Simulation summary

* Cs$_3$Pb$_3$Bi (space group Cm): r²SCAN net magnetic moment μ 0.0 μB per atom
* Zr3Pd3Ga2Sb (space group P3m1): r²SCAN net magnetic moment μ 0.0 μB per atom
* Ba$_2$MgMoO$_6$ (space group R$\bar{3}$m): r²SCAN net magnetic moment μ 0.0 μB per atom
* Y$_2$Zn$_2$InH$_2$ (space group P4bm): r²SCAN net magnetic moment μ 0.0 μB per atom
* AcAu2 (space group I41/amd): r²SCAN net magnetic moment μ 0.0 μB per atom
* LiAg$_2$DyCl$_6$ (space group R3): r²SCAN+rVV10 (remark: 4f moments left out) net magnetic moment μ 0.0 μB per atom
* Y2Au5In (space group P4/mmm): r²SCAN net magnetic moment μ 0.0 μB per atom
* CuMnSe2 (space group Pna21): r²SCAN net magnetic moment μ 1.0 μB per atom
* Ta$_3$PdSe (space group P4/nmm): GGA-PBE net magnetic moment μ 0.0 μB per atom
* RbKFe$_2$F$_6$ (space group I422): r²SCAN+U net magnetic moment μ 0.0 μB per atom
* CsY2F7 (space group Cmmm): HSE net magnetic moment μ 0.0 μB per atom
* Sr$_2$PtH$_5$ (space group Cmmm): r²SCAN net magnetic moment μ 0.0 μB per atom
* Tl$_3$TaTe$_4$ (space group I$\bar{4}$3m): r²SCAN+rVV10 net magnetic moment μ 0.0 μB per atom
* Cs$_2$BiInF$_6$ (space group C2/m): r²SCAN net magnetic moment μ 0.0 μB per atom
* Y$_2$Co$_3$Al (space group R$\bar{3}$m): r²SCAN net magnetic moment μ 0.7 μB per atom
* LuHfN$_2$Cl (space group P3m1): r²SCAN+rVV10 net magnetic moment μ 0.0 μB per atom